Relaxed structures from a DFT study of Ni(tmeda)(CH3)Cl adsorbed on Al-terminated Ni2Al3(10-11)

They can include metastable forms and reference structures, such as a clean host or a free molecule. Learned potentials proposed many of the starting structures, and made any amorphous part.

A slab (Al96C7ClH19N2Ni49), relaxed in rev-vdW-DF2 with the first 80 atoms held:
174
Lattice="14.4624 0 0 -5.5086 13.3723 0 0 0 27.5" pbc="T T F"
Al 3.022 0.398 6
Al 11.372 2.069 6
Al 5.26 3.741 6
Al -0.852 5.412 6
Al 7.498 7.084 6
Al 1.386 8.755 6
Al 9.737 10.427 6
Al 3.625 12.099 6
Al 5.679 1.039 6.107
Al 8.526 1.554 6.054
Al -0.432 2.711 6.107
Al 2.414 3.226 6.054
Al 7.918 4.382 6.107
Al 10.764 4.897 6.054
Al 1.806 6.054 6.107
Al 4.652 6.569 6.054
Al 10.156 7.725 6.107
Al -1.46 8.24 6.054
Al 4.044 9.397 6.107
Al 6.891 9.912 6.054
Al -2.068 11.068 6.107
Al 0.779 11.583 6.054
Al 6.283 12.74 6.107
Al -5.333 13.255 6.054
Ni 1.365 1.507 7.418
Ni 9.716 3.178 7.418
Ni 3.604 4.85 7.418
Ni -2.508 6.521 7.418
Ni 5.842 8.193 7.418
Ni -0.27 9.864 7.418
Ni 8.081 11.536 7.418
Ni 1.969 13.207 7.418
Ni 10.133 0.478 7.528
Ni 4.022 2.149 7.528
Ni 12.372 3.821 7.528
Ni 6.26 5.492 7.528
Ni 0.148 7.164 7.528
Ni 8.498 8.835 7.528
Ni 2.386 10.507 7.528
Ni -3.725 12.178 7.528
Al 5.819 0.945 8.839
Al -0.292 2.617 8.839
Al 8.058 4.288 8.839
Al 1.946 5.96 8.839
Al 10.296 7.631 8.839
Al 4.184 9.303 8.839
Al -1.928 10.974 8.839
Al 6.423 12.646 8.839
Al 2.973 0.43 8.892
Al 8.477 1.587 8.946
Al 11.324 2.102 8.892
Al 2.365 3.258 8.946
Al 5.212 3.773 8.892
Al 10.716 4.929 8.946
Al -0.9 5.445 8.892
Al 4.604 6.601 8.946
Al 7.45 7.116 8.892
Al -1.508 8.273 8.946
Al 1.338 8.788 8.892
Al 6.843 9.944 8.946
Al 9.689 10.459 8.892
Al 0.73 11.616 8.946
Al 3.577 12.131 8.892
Al -5.381 13.287 8.946
Ni 10.275 0.383 10.257
Ni 4.163 2.054 10.257
Ni 12.514 3.726 10.257
Ni 6.402 5.397 10.257
Ni 0.29 7.069 10.257
Ni 8.64 8.74 10.257
Ni 2.529 10.412 10.257
Ni -3.583 12.083 10.257
Ni 12.932 1.025 10.366
Ni 6.82 2.696 10.366
Ni 0.708 4.368 10.366
Ni 9.058 6.04 10.366
Ni 2.946 7.711 10.366
Ni -3.166 9.383 10.366
Ni 5.185 11.054 10.366
Ni -0.927 12.726 10.366
Al 8.609 1.494 11.647
Al 2.498 3.172 11.645
Al 10.851 4.84 11.63
Al 4.742 6.524 11.646
Al 0.867 11.531 11.641
Al -5.264 13.183 11.639
Al 5.795 0.964 11.713
Al -0.314 2.635 11.709
Al 8.039 4.294 11.697
Al 1.922 5.976 11.72
Al 10.259 7.658 11.733
Al -1.378 8.182 11.659
Al 4.169 9.314 11.702
Al 7.002 9.852 11.697
Al -1.936 10.982 11.695
Al 6.405 12.656 11.723
Al 2.936 0.45 11.789
Al 11.285 2.124 11.771
Al 5.177 3.802 11.776
Al -0.93 5.466 11.777
Al 7.416 7.133 11.8
Al 1.302 8.814 11.771
Al 3.54 12.157 11.77
Al 9.67 10.481 11.861
Ni 13.1 0.926 13.176
Ni 6.989 2.582 13.198
Ni 0.893 4.253 13.205
Ni 9.245 5.909 13.159
Ni 3.112 7.593 13.19
Ni -3.011 9.275 13.217
Ni 5.35 10.94 13.184
Ni -0.742 12.61 13.184
Ni 1.276 1.569 13.269
Ni 9.627 3.222 13.264
Ni 3.535 4.912 13.29
Ni -2.574 6.568 13.273
Ni 5.761 8.274 13.259
Ni -0.344 9.922 13.265
Ni 7.99 11.557 13.316
Ni 1.886 13.268 13.276
Al 8.764 1.393 14.443
Al 2.699 3.03 14.422
Al 7.847 4.466 14.431
Al 11.046 4.698 14.395
Al 4.949 6.428 14.419
Al -2.154 11.119 14.418
Al 1.055 11.403 14.425
Al -5.085 13.063 14.381
Al 3.011 0.351 14.512
Al 5.586 1.091 14.467
Al 11.372 2.03 14.479
Al -0.516 2.766 14.463
Al 5.292 3.75 14.489
Al -0.814 5.426 14.491
Al 1.764 6.09 14.488
Al 7.562 7.153 14.526
Al 10.152 7.703 14.507
Al -1.242 8.105 14.461
Al 1.389 8.731 14.48
Al 3.976 9.435 14.46
Al 3.659 12.106 14.473
Al 6.268 12.761 14.491
Al 6.993 9.815 14.659
Al 9.683 10.346 14.74
Ni 8.66 8.601 16.093
H 10.032 5.773 16.849
C 9.818 10.553 16.818
Cl 6.557 9.88 16.897
H 9.462 11.589 16.944
H 8.279 5.569 17.139
H -3.585 10.507 17.114
H 5.562 5.061 17.376
C 9.218 5.933 17.574
H 6.566 7.08 17.578
H 11.209 7.697 17.594
H 9.235 9.99 17.572
N 9.133 7.377 17.876
C 10.46 7.779 18.396
C 5.406 5.061 18.466
H 9.429 5.352 18.491
H 4.451 5.596 18.68
C 6.739 7.048 18.666
H 5.295 4.018 18.798
H 10.435 8.814 18.753
C 8.129 7.613 18.956
N 6.551 5.672 19.128
H 5.976 7.727 19.113
H 8.065 8.701 19.101
H 10.758 7.12 19.234
H 8.522 7.175 19.894
C 6.397 5.597 20.575
H 6.303 4.546 20.881
H 5.495 6.147 20.93
H 7.273 6.019 21.085

A slab (Al96C7ClH19N2Ni49), relaxed in rev-vdW-DF2 with the first 80 atoms held:
174
Lattice="14.4624 0 0 -5.5086 13.3723 0 0 0 27.5" pbc="T T F"
Al 3.022 0.398 6
Al 11.372 2.069 6
Al 5.26 3.741 6
Al -0.852 5.412 6
Al 7.498 7.084 6
Al 1.386 8.755 6
Al 9.737 10.427 6
Al 3.625 12.099 6
Al 5.679 1.039 6.107
Al 8.526 1.554 6.054
Al -0.432 2.711 6.107
Al 2.414 3.226 6.054
Al 7.918 4.382 6.107
Al 10.764 4.897 6.054
Al 1.806 6.054 6.107
Al 4.652 6.569 6.054
Al 10.156 7.725 6.107
Al -1.46 8.24 6.054
Al 4.044 9.397 6.107
Al 6.891 9.912 6.054
Al -2.068 11.068 6.107
Al 0.779 11.583 6.054
Al 6.283 12.74 6.107
Al -5.333 13.255 6.054
Ni 1.365 1.507 7.418
Ni 9.716 3.178 7.418
Ni 3.604 4.85 7.418
Ni -2.508 6.521 7.418
Ni 5.842 8.193 7.418
Ni -0.27 9.864 7.418
Ni 8.081 11.536 7.418
Ni 1.969 13.207 7.418
Ni 10.133 0.478 7.528
Ni 4.022 2.149 7.528
Ni 12.372 3.821 7.528
Ni 6.26 5.492 7.528
Ni 0.148 7.164 7.528
Ni 8.498 8.835 7.528
Ni 2.386 10.507 7.528
Ni -3.725 12.178 7.528
Al 5.819 0.945 8.839
Al -0.292 2.617 8.839
Al 8.058 4.288 8.839
Al 1.946 5.96 8.839
Al 10.296 7.631 8.839
Al 4.184 9.303 8.839
Al -1.928 10.974 8.839
Al 6.423 12.646 8.839
Al 2.973 0.43 8.892
Al 8.477 1.587 8.946
Al 11.324 2.102 8.892
Al 2.365 3.258 8.946
Al 5.212 3.773 8.892
Al 10.716 4.929 8.946
Al -0.9 5.445 8.892
Al 4.604 6.601 8.946
Al 7.45 7.116 8.892
Al -1.508 8.273 8.946
Al 1.338 8.788 8.892
Al 6.843 9.944 8.946
Al 9.689 10.459 8.892
Al 0.73 11.616 8.946
Al 3.577 12.131 8.892
Al -5.381 13.287 8.946
Ni 10.275 0.383 10.257
Ni 4.163 2.054 10.257
Ni 12.514 3.726 10.257
Ni 6.402 5.397 10.257
Ni 0.29 7.069 10.257
Ni 8.64 8.74 10.257
Ni 2.529 10.412 10.257
Ni -3.583 12.083 10.257
Ni 12.932 1.025 10.366
Ni 6.82 2.696 10.366
Ni 0.708 4.368 10.366
Ni 9.058 6.04 10.366
Ni 2.946 7.711 10.366
Ni -3.166 9.383 10.366
Ni 5.185 11.054 10.366
Ni -0.927 12.726 10.366
Al 8.622 1.515 11.645
Al 2.502 3.163 11.645
Al 4.735 6.515 11.645
Al -1.383 8.177 11.646
Al 6.975 9.847 11.643
Al 0.861 11.528 11.643
Al -5.253 13.208 11.641
Al 5.791 0.961 11.717
Al -0.335 2.644 11.74
Al 8.045 4.297 11.717
Al 10.86 4.816 11.694
Al 1.931 5.978 11.703
Al 10.277 7.644 11.704
Al 4.158 9.314 11.71
Al -1.947 10.989 11.713
Al 6.416 12.651 11.691
Al 2.94 0.45 11.775
Al 5.177 3.801 11.769
Al -0.932 5.471 11.797
Al 7.409 7.139 11.769
Al 1.299 8.809 11.783
Al 9.653 10.484 11.772
Al 3.545 12.157 11.788
Al 11.299 2.107 11.868
Ni 13.103 0.92 13.23
Ni 6.98 2.576 13.18
Ni 0.888 4.255 13.153
Ni 9.222 5.933 13.177
Ni 3.118 7.591 13.208
Ni -2.995 9.278 13.187
Ni 5.356 10.926 13.174
Ni -0.747 12.601 13.205
Ni 1.297 1.559 13.275
Ni 9.657 3.254 13.317
Ni 3.528 4.909 13.264
Ni -2.613 6.566 13.257
Ni 5.752 8.246 13.276
Ni -0.359 9.909 13.292
Ni 7.997 11.575 13.258
Ni 1.887 13.264 13.268
Al 8.804 1.399 14.401
Al 2.643 3.085 14.447
Al 4.918 6.386 14.43
Al -1.224 8.025 14.419
Al 7.132 9.742 14.436
Al 1.077 11.387 14.415
Al 6.206 12.794 14.403
Al -5.062 13.062 14.396
Al 3.059 0.41 14.485
Al 5.639 1.071 14.485
Al -0.413 2.734 14.53
Al 5.269 3.716 14.474
Al 7.866 4.403 14.476
Al -0.9 5.323 14.521
Al 1.71 6.074 14.451
Al 7.518 7.073 14.473
Al 10.113 7.759 14.468
Al 1.379 8.709 14.502
Al 3.95 9.465 14.462
Al 9.738 10.396 14.485
Al -2.153 11.123 14.466
Al 3.669 12.126 14.513
Al 10.885 4.839 14.639
Al 11.425 2.144 14.754
Ni 12.608 3.769 16.106
H 0.452 1.289 16.828
C 11.428 1.926 16.835
H 11.616 0.844 16.934
Cl 10.621 5.162 16.876
H 0.252 5.941 17.095
H 10.416 2.148 17.206
H 0.979 3.427 17.292
H 8.505 13.206 17.337
H 12.151 2.364 17.554
C 0.265 0.605 17.672
H -1.395 6.325 17.67
H 1.229 0.103 17.92
C -0.467 5.791 17.913
N -0.748 4.35 18.082
C 0.567 3.662 18.289
N -0.29 1.339 18.792
H 1.272 4.379 18.757
H -0.033 6.213 18.843
H 11.927 4.799 19.091
C 0.573 2.437 19.201
H 1.638 2.11 19.285
C -1.626 4.213 19.263
H 12.559 3.163 19.413
H 7.659 13.039 19.557
C 13.867 0.444 19.898
H 0.272 2.743 20.214
H -1.127 4.597 20.174
H -5.199 13.312 20.305
H 13.388 1.005 20.714

A slab (Al96C7ClH19N2Ni49), relaxed in rev-vdW-DF2 with the first 80 atoms held:
174
Lattice="14.4624 0 0 -5.5086 13.3723 0 0 0 27.5" pbc="T T F"
Al 3.022 0.398 6
Al 11.372 2.069 6
Al 5.26 3.741 6
Al -0.852 5.412 6
Al 7.498 7.084 6
Al 1.386 8.755 6
Al 9.737 10.427 6
Al 3.625 12.099 6
Al 5.679 1.039 6.107
Al 8.526 1.554 6.054
Al -0.432 2.711 6.107
Al 2.414 3.226 6.054
Al 7.918 4.382 6.107
Al 10.764 4.897 6.054
Al 1.806 6.054 6.107
Al 4.652 6.569 6.054
Al 10.156 7.725 6.107
Al -1.46 8.24 6.054
Al 4.044 9.397 6.107
Al 6.891 9.912 6.054
Al -2.068 11.068 6.107
Al 0.779 11.583 6.054
Al 6.283 12.74 6.107
Al -5.333 13.255 6.054
Ni 1.365 1.507 7.418
Ni 9.716 3.178 7.418
Ni 3.604 4.85 7.418
Ni -2.508 6.521 7.418
Ni 5.842 8.193 7.418
Ni -0.27 9.864 7.418
Ni 8.081 11.536 7.418
Ni 1.969 13.207 7.418
Ni 10.133 0.478 7.528
Ni 4.022 2.149 7.528
Ni 12.372 3.821 7.528
Ni 6.26 5.492 7.528
Ni 0.148 7.164 7.528
Ni 8.498 8.835 7.528
Ni 2.386 10.507 7.528
Ni -3.725 12.178 7.528
Al 5.819 0.945 8.839
Al -0.292 2.617 8.839
Al 8.058 4.288 8.839
Al 1.946 5.96 8.839
Al 10.296 7.631 8.839
Al 4.184 9.303 8.839
Al -1.928 10.974 8.839
Al 6.423 12.646 8.839
Al 2.973 0.43 8.892
Al 8.477 1.587 8.946
Al 11.324 2.102 8.892
Al 2.365 3.258 8.946
Al 5.212 3.773 8.892
Al 10.716 4.929 8.946
Al -0.9 5.445 8.892
Al 4.604 6.601 8.946
Al 7.45 7.116 8.892
Al -1.508 8.273 8.946
Al 1.338 8.788 8.892
Al 6.843 9.944 8.946
Al 9.689 10.459 8.892
Al 0.73 11.616 8.946
Al 3.577 12.131 8.892
Al -5.381 13.287 8.946
Ni 10.275 0.383 10.257
Ni 4.163 2.054 10.257
Ni 12.514 3.726 10.257
Ni 6.402 5.397 10.257
Ni 0.29 7.069 10.257
Ni 8.64 8.74 10.257
Ni 2.529 10.412 10.257
Ni -3.583 12.083 10.257
Ni 12.932 1.025 10.366
Ni 6.82 2.696 10.366
Ni 0.708 4.368 10.366
Ni 9.058 6.04 10.366
Ni 2.946 7.711 10.366
Ni -3.166 9.383 10.366
Ni 5.185 11.054 10.366
Ni -0.927 12.726 10.366
Al 8.614 1.501 11.642
Al 2.484 3.154 11.639
Al 10.847 4.838 11.647
Al 4.738 6.514 11.643
Al -1.371 8.186 11.635
Al 6.979 9.865 11.646
Al 5.81 0.952 11.695
Al -0.308 2.626 11.718
Al 8.034 4.307 11.713
Al 1.923 5.979 11.712
Al 10.283 7.635 11.692
Al 4.161 9.32 11.72
Al -1.974 11.007 11.749
Al 0.857 11.528 11.654
Al 6.407 12.656 11.7
Al -5.223 13.194 11.695
Al 11.286 2.129 11.768
Al 5.174 3.792 11.788
Al -0.939 5.468 11.772
Al 7.418 7.145 11.783
Al 1.305 8.812 11.763
Al 9.652 10.475 11.8
Al 3.542 12.155 11.775
Al 2.954 0.454 11.857
Ni 13.091 0.913 13.175
Ni 7.004 2.581 13.183
Ni 0.877 4.268 13.178
Ni 9.227 5.927 13.2
Ni 3.133 7.592 13.2
Ni -2.978 9.257 13.165
Ni 5.352 10.933 13.191
Ni -0.775 12.615 13.228
Ni 1.271 1.528 13.31
Ni 9.632 3.239 13.276
Ni 3.515 4.908 13.268
Ni -2.596 6.568 13.267
Ni 5.775 8.255 13.292
Ni -0.336 9.91 13.274
Ni 8 11.617 13.259
Ni 1.896 13.267 13.263
Al 5.591 1.091 14.414
Al 8.798 1.376 14.428
Al 2.663 3.027 14.385
Al 11.009 4.733 14.439
Al 4.934 6.372 14.42
Al 10.072 7.819 14.416
Al -1.193 8.052 14.41
Al 7.2 9.766 14.421
Al 1.007 11.44 14.442
Al 11.402 2.073 14.472
Al -0.455 2.737 14.483
Al 5.251 3.694 14.513
Al 7.826 4.433 14.467
Al -0.845 5.385 14.481
Al 1.736 6.098 14.472
Al 7.525 7.088 14.505
Al 1.42 8.752 14.461
Al 3.998 9.434 14.487
Al 9.816 10.518 14.521
Al 3.63 12.074 14.487
Al 6.216 12.777 14.458
Al -2.039 11.029 14.563
Al 2.957 0.31 14.725
Al -5.244 13.167 14.654
Ni -3.558 11.964 16.102
C 3.03 0.523 16.806
H 10.675 8.884 16.87
Cl 8.789 13.283 16.879
H 4.087 0.743 17.009
H 2.428 1.421 17.015
H -2.047 9.188 17.137
H 1.666 10.287 17.249
H 0.936 12.58 17.443
C -3.043 9.225 17.604
H -2.786 13.154 17.572
H 9.009 10.344 17.694
H 0.602 8.959 17.776
C 0.961 9.969 18.031
N -3.372 10.604 17.997
N -0.16 10.902 18.1
C 0.344 12.256 18.314
H -0.486 12.959 18.442
H -3.073 8.535 18.471
C 9.7 10.597 18.508
H 9.436 11.59 18.89
H 1.52 9.912 18.993
C -2.492 11.047 19.128
H -1.104 9.404 19.19
C -1.067 10.502 19.173
H -2.504 12.147 19.165
H 0.994 12.313 19.216
H 9.596 9.854 19.324
H -2.959 10.7 20.072
H -0.652 10.801 20.165

A slab (Al96C7ClH19N2Ni49), relaxed in rev-vdW-DF2 with the first 80 atoms held:
174
Lattice="14.4624 0 0 -5.5086 13.3723 0 0 0 27.5" pbc="T T F"
Al 3.022 0.398 6
Al 11.372 2.069 6
Al 5.26 3.741 6
Al -0.852 5.412 6
Al 7.498 7.084 6
Al 1.386 8.755 6
Al 9.737 10.427 6
Al 3.625 12.099 6
Al 5.679 1.039 6.107
Al 8.526 1.554 6.054
Al -0.432 2.711 6.107
Al 2.414 3.226 6.054
Al 7.918 4.382 6.107
Al 10.764 4.897 6.054
Al 1.806 6.054 6.107
Al 4.652 6.569 6.054
Al 10.156 7.725 6.107
Al -1.46 8.24 6.054
Al 4.044 9.397 6.107
Al 6.891 9.912 6.054
Al -2.068 11.068 6.107
Al 0.779 11.583 6.054
Al 6.283 12.74 6.107
Al -5.333 13.255 6.054
Ni 1.365 1.507 7.418
Ni 9.716 3.178 7.418
Ni 3.604 4.85 7.418
Ni -2.508 6.521 7.418
Ni 5.842 8.193 7.418
Ni -0.27 9.864 7.418
Ni 8.081 11.536 7.418
Ni 1.969 13.207 7.418
Ni 10.133 0.478 7.528
Ni 4.022 2.149 7.528
Ni 12.372 3.821 7.528
Ni 6.26 5.492 7.528
Ni 0.148 7.164 7.528
Ni 8.498 8.835 7.528
Ni 2.386 10.507 7.528
Ni -3.725 12.178 7.528
Al 5.819 0.945 8.839
Al -0.292 2.617 8.839
Al 8.058 4.288 8.839
Al 1.946 5.96 8.839
Al 10.296 7.631 8.839
Al 4.184 9.303 8.839
Al -1.928 10.974 8.839
Al 6.423 12.646 8.839
Al 2.973 0.43 8.892
Al 8.477 1.587 8.946
Al 11.324 2.102 8.892
Al 2.365 3.258 8.946
Al 5.212 3.773 8.892
Al 10.716 4.929 8.946
Al -0.9 5.445 8.892
Al 4.604 6.601 8.946
Al 7.45 7.116 8.892
Al -1.508 8.273 8.946
Al 1.338 8.788 8.892
Al 6.843 9.944 8.946
Al 9.689 10.459 8.892
Al 0.73 11.616 8.946
Al 3.577 12.131 8.892
Al -5.381 13.287 8.946
Ni 10.275 0.383 10.257
Ni 4.163 2.054 10.257
Ni 12.514 3.726 10.257
Ni 6.402 5.397 10.257
Ni 0.29 7.069 10.257
Ni 8.64 8.74 10.257
Ni 2.529 10.412 10.257
Ni -3.583 12.083 10.257
Ni 12.932 1.025 10.366
Ni 6.82 2.696 10.366
Ni 0.708 4.368 10.366
Ni 9.058 6.04 10.366
Ni 2.946 7.711 10.366
Ni -3.166 9.383 10.366
Ni 5.185 11.054 10.366
Ni -0.927 12.726 10.366
Al 8.61 1.503 11.647
Al 4.724 6.504 11.63
Al 0.855 11.525 11.649
Al -5.251 13.206 11.632
Al 5.792 0.963 11.727
Al -0.318 2.634 11.718
Al 2.499 3.167 11.651
Al 8.049 4.303 11.707
Al 10.867 4.86 11.687
Al 1.912 5.981 11.726
Al 7.384 7.141 11.725
Al -1.377 8.169 11.699
Al 4.156 9.325 11.701
Al 6.977 9.859 11.66
Al -1.95 10.978 11.714
Al 6.392 12.665 11.708
Al 2.94 0.449 11.781
Al 11.286 2.131 11.775
Al 5.183 3.793 11.783
Al -0.937 5.467 11.79
Al 10.232 7.678 11.79
Al 1.296 8.821 11.752
Al 9.651 10.506 11.753
Al 3.538 12.155 11.779
Ni 13.119 0.894 13.181
Ni 7.006 2.577 13.215
Ni 0.885 4.251 13.209
Ni 9.229 5.949 13.2
Ni 3.137 7.588 13.168
Ni 5.738 8.265 13.237
Ni -3.019 9.255 13.23
Ni 5.348 10.942 13.21
Ni 7.977 11.595 13.247
Ni -0.751 12.603 13.214
Ni 1.288 1.551 13.276
Ni 9.647 3.255 13.293
Ni 3.533 4.897 13.275
Ni -2.566 6.606 13.291
Ni -0.37 9.899 13.275
Ni 1.886 13.252 13.289
Al 8.829 1.37 14.415
Al 2.652 3.062 14.448
Al 7.818 4.487 14.426
Al 4.961 6.385 14.403
Al 7.542 7.168 14.377
Al 1.357 8.666 14.432
Al 9.674 10.321 14.427
Al -2.193 11.122 14.449
Al 1.046 11.357 14.425
Al -5.036 13.023 14.4
Al 3.052 0.4 14.496
Al 5.632 1.071 14.495
Al 11.431 2.103 14.478
Al -0.481 2.738 14.476
Al 5.271 3.711 14.498
Al 10.991 4.779 14.528
Al -0.8 5.446 14.496
Al 1.795 6.083 14.496
Al 3.936 9.436 14.453
Al 7.091 9.772 14.477
Al 3.634 12.08 14.497
Al 6.207 12.81 14.461
Al -1.318 8.188 14.651
Al 10.247 7.62 14.761
Ni -2.42 6.307 16.035
H 9.796 3.64 16.826
C 10.055 7.4 16.788
H 8.985 7.147 16.89
Cl -1.358 8.559 16.877
H -0.034 4.502 17.028
H 12.025 3.496 17.251
H 8.275 4.457 17.279
H 10.248 8.357 17.293
H 10.541 6.599 17.391
H 0.159 6.211 17.528
C 9.109 3.845 17.661
C -0.264 5.238 17.812
H 8.69 2.866 18
N -1.733 5.355 17.973
C 12.205 3.969 18.23
H 13.008 3.382 18.718
N 9.799 4.553 18.719
H 0.199 4.896 18.76
H -1.464 7.188 18.973
C -1.964 6.23 19.144
C 10.996 3.848 19.155
H 10.804 2.755 19.28
H 11.425 6.408 19.281
H 8.041 5.423 19.455
C 8.898 4.842 19.825
H -1.543 5.772 20.059
H 11.264 4.221 20.154
H 8.505 3.919 20.31
H 9.416 5.44 20.588

A slab (Al96C7ClH19N2Ni49), relaxed in rev-vdW-DF2 with the first 80 atoms held:
174
Lattice="14.4624 0 0 -5.5086 13.3723 0 0 0 27.5" pbc="T T F"
Al 3.022 0.398 6
Al 11.372 2.069 6
Al 5.26 3.741 6
Al -0.852 5.412 6
Al 7.498 7.084 6
Al 1.386 8.755 6
Al 9.737 10.427 6
Al 3.625 12.099 6
Al 5.679 1.039 6.108
Al 8.526 1.554 6.054
Al -0.432 2.711 6.108
Al 2.414 3.226 6.054
Al 7.918 4.382 6.108
Al 10.764 4.897 6.054
Al 1.806 6.054 6.108
Al 4.652 6.569 6.054
Al 10.156 7.725 6.108
Al -1.46 8.24 6.054
Al 4.044 9.397 6.108
Al 6.891 9.912 6.054
Al -2.068 11.068 6.108
Al 0.779 11.583 6.054
Al 6.283 12.74 6.108
Al -5.333 13.255 6.054
Ni 1.365 1.507 7.418
Ni 9.716 3.178 7.418
Ni 3.604 4.85 7.418
Ni -2.508 6.521 7.418
Ni 5.842 8.193 7.418
Ni -0.27 9.864 7.418
Ni 8.081 11.536 7.418
Ni 1.969 13.207 7.418
Ni 10.133 0.478 7.528
Ni 4.022 2.149 7.528
Ni 12.372 3.821 7.528
Ni 6.26 5.492 7.528
Ni 0.148 7.164 7.528
Ni 8.498 8.835 7.528
Ni 2.386 10.507 7.528
Ni -3.725 12.178 7.528
Al 5.819 0.945 8.839
Al -0.292 2.617 8.839
Al 8.058 4.288 8.839
Al 1.946 5.96 8.839
Al 10.296 7.631 8.839
Al 4.184 9.303 8.839
Al -1.928 10.974 8.839
Al 6.423 12.646 8.839
Al 2.973 0.43 8.892
Al 8.477 1.587 8.946
Al 11.324 2.102 8.892
Al 2.365 3.258 8.946
Al 5.212 3.773 8.892
Al 10.716 4.929 8.946
Al -0.9 5.445 8.892
Al 4.604 6.601 8.946
Al 7.45 7.116 8.892
Al -1.508 8.273 8.946
Al 1.338 8.788 8.892
Al 6.843 9.944 8.946
Al 9.689 10.459 8.892
Al 0.73 11.616 8.946
Al 3.577 12.131 8.892
Al -5.381 13.287 8.946
Ni 10.275 0.383 10.257
Ni 4.163 2.054 10.257
Ni 12.514 3.726 10.257
Ni 6.402 5.397 10.257
Ni 0.29 7.069 10.257
Ni 8.64 8.74 10.257
Ni 2.529 10.412 10.257
Ni -3.583 12.083 10.257
Ni 12.932 1.025 10.366
Ni 6.82 2.696 10.366
Ni 0.708 4.368 10.366
Ni 9.058 6.04 10.366
Ni 2.946 7.711 10.366
Ni -3.166 9.383 10.366
Ni 5.185 11.054 10.366
Ni -0.927 12.726 10.366
Al 2.491 3.173 11.639
Al 10.833 4.832 11.642
Al 4.735 6.508 11.647
Al -1.374 8.185 11.639
Al 6.974 9.863 11.639
Al 0.869 11.531 11.645
Al 5.813 0.952 11.684
Al 8.636 1.491 11.722
Al -0.301 2.621 11.709
Al 8.035 4.299 11.72
Al 1.923 5.977 11.713
Al 10.275 7.65 11.706
Al 4.162 9.315 11.704
Al 9.639 10.485 11.749
Al -1.969 10.998 11.733
Al 6.396 12.674 11.735
Al -5.24 13.194 11.713
Al 2.93 0.47 11.752
Al 11.296 2.132 11.814
Al 5.174 3.795 11.78
Al -0.938 5.463 11.789
Al 7.412 7.142 11.773
Al 1.309 8.811 11.78
Al 3.536 12.153 11.79
Ni 6.972 2.581 13.196
Ni 0.897 4.253 13.19
Ni 9.222 5.949 13.177
Ni 3.12 7.6 13.196
Ni -2.971 9.262 13.189
Ni 5.363 10.934 13.167
Ni -0.767 12.597 13.154
Ni 13.087 0.923 13.25
Ni 1.249 1.526 13.32
Ni 9.605 3.209 13.301
Ni 3.514 4.904 13.279
Ni -2.604 6.586 13.276
Ni 5.758 8.249 13.266
Ni -0.32 9.917 13.277
Ni 8.029 11.627 13.331
Ni 1.87 13.3 13.261
Al 2.953 0.258 14.414
Al 5.516 1.096 14.406
Al -0.54 2.788 14.427
Al 2.723 2.986 14.387
Al 10.989 4.716 14.398
Al 4.889 6.412 14.435
Al -1.163 8.043 14.415
Al 3.981 9.486 14.447
Al 7.196 9.723 14.394
Al 9.829 10.504 14.41
Al 1.058 11.46 14.429
Al 5.294 3.763 14.493
Al 7.891 4.419 14.481
Al -0.87 5.37 14.508
Al 1.707 6.116 14.46
Al 7.499 7.058 14.485
Al 10.06 7.812 14.455
Al 1.433 8.777 14.502
Al -2.037 11.051 14.529
Al 3.668 12.197 14.5
Al 6.232 12.748 14.481
Al 11.263 2.01 14.59
Al 8.545 1.494 14.775
Al -5.242 13.184 14.755
Ni 10.275 0.323 16.06
H 7.031 11.624 16.714
C 8.186 1.368 16.795
H 7.17 0.943 16.872
Cl 11.219 2.53 16.921
H 2.07 0.931 17.008
H 4.891 10.708 16.991
N -5.264 13.212 17.022
H 12.871 0.864 17.083
H 0.592 1.937 17.061
H -3.594 11.932 17.239
H 8.209 2.37 17.25
H 9.299 11.098 17.278
C 1.06 1.013 17.432
H 8.803 0.727 17.463
C 13.356 0.048 17.633
C -4.628 12.002 17.599
C 6.938 12.196 17.656
N 5.504 12.56 17.818
C 4.733 11.302 17.903
H 3.662 11.53 17.984
H 1.126 1.057 18.534
H 7.224 11.511 18.482
H 13.517 0.4 18.669
H -4.637 12.064 18.703
H 5.048 10.706 18.783
H 11.292 0.915 19.027
C 5.314 13.299 19.085
H 9.748 0.071 19.259
H 5.734 12.727 19.935
